Within ωB97M-V//ωB97X-D3(BJ), gaseous Sn(CH2SiMe3)Cl2 (name: dichloro(trimethylsilylmethyl)tin) (remark: not checked against measurements) is found to have an adiabatic ionization energy of 7.31 eV.
gaseous CF3CO (name: trifluoroacetyl radical) was studied in CCSD(T)//ωB97X-D3(BJ), where its adiabatic ionization energy equals 8.55 eV and its adiabatic electron affinity equals 1.57 eV.
Within PBE0-D3(BJ)//ωB97X-D3(BJ), gaseous TaCl4(NEtMe) (name: tetrachloro(ethylmethylamido)tantalum) (remark: not checked against measurements; the ion is at best metastable) is found to have an adiabatic ionization energy of 8.25 eV.
Within PBE0-D3(BJ)//ωB97X-D3(BJ), gaseous RhFCl (name: chlorofluororhodium) (remark: not checked against measurements; a ground state's spin is unsure) is found to have an adiabatic ionization energy of 10.44 eV.